Simulation summary

SnF4(001), reaction SnH2* + F* + H2(g) → SnH3* + HF(g) at a top Sn atom (originally bonded to 6 F), 1.65 nm² cell
functional: RPBE//r2SCAN+rVV10
remark: not checked against measurements; a state may be metastable
energy of reaction for ligand uptake: 0.72 eV

gaseous IrF3(NH2), name: amidotrifluoroiridium
functional: binary-encounter-Bethe (BEB) theory on G0W0 levels//ωB97X-D3(BJ)
remark: not checked against measurements
Maxwellian-averaged ionization rate coefficient at an electron temperature of 2 eV: 1.2e-16 m³/s
Maxwellian-averaged ionization rate coefficient at an electron temperature of 3 eV: 1.3e-15 m³/s
Maxwellian-averaged ionization rate coefficient at an electron temperature of 5 eV: 1e-14 m³/s
Maxwellian-averaged ionization rate coefficient at an electron temperature of 10 eV: 6.3e-14 m³/s